Simulation summary

1. In2GaPAs2 [Pm]: PET-OMAD-S (machine-learned potential) K0 60 GPa
2. ordered Sr0.2Ba0.8O [C2/m]: rigid-ion Morse (force field) K0 60 GPa
3. HfAu4Zn [F-43m], on the lattice of HfCu4Zn: PBEsol K0 638 GPa
4. Cu2HgGeS3Se [Cm]: PET-OMAD-S (machine-learned potential) K0 72 GPa
5. Sn4C5 [C2/m]: PBEsol K0 122 GPa
6. NbC [Immm], on the lattice of NbB: PET-OMat-S (machine-learned potential) K0 262 GPa; vs observed: unstrained NbC (Fm-3m): bulk modulus = 320 GPa (298 K, isothermal)
7. Ba2CoPtN [P4/mmm]: HSE06 (remark: not the ground state; doubtful) K0 71 GPa
8. Ba6ZnAu [I4/mmm]: PET-MAD-S 1.6 (machine-learned potential) K0 14 GPa
9. LaW2SiGeC [P4mm]: r²SCAN K0 180 GPa
10. Ti6CrOsRu4 [Immm]: PET-OMat-S (machine-learned potential) K0 199 GPa
11. BeCaO2 [I-42d]: r²SCAN K0 137 GPa
12. Sr2AuSn [Amm2]: HSE06 K0 34 GPa
13. HfZrSi2As2 [P4mm]: PET-OMAD-S (machine-learned potential) K0 124 GPa
14. Au7Si [Fm-3m]: PET-OMat-S (machine-learned potential) K0 132 GPa
15. Ta3FePd [Cmme]: EAM (force field) K0 170 GPa
16. YHfSb [P4/nmm]: WC K0 95 GPa
17. Zr3CoBi [P21/m]: PET-OMat-S (machine-learned potential) K0 85 GPa
18. CsAgC2 [P42/mmc]: r²SCAN K0 24 GPa
19. ZrCoGa2 [Cmcm]: PBEsol K0 152 GPa
20. Pb2HgS2Cl2 [C2/m]: r²SCAN+rVV10 K0 25 GPa
21. L12 Ni3Pt: r²SCAN K0 226 GPa
22. CaWO4 [I41/a]: MACE-MPA-0 (machine-learned potential) K0 69 GPa; vs observed: bulk modulus = 80.54 GPa (tetragonal, 293 K, adiabatic, Hill average of single-crystal elastic constants)
23. Li2Ga2Se3Te [C2], on the lattice of Li2Ga2S3Te: PBEsol K0 58 GPa
24. InMoIr2 [P4/mmm]: PET-MAD-S 1.6 (machine-learned potential) K0 208 GPa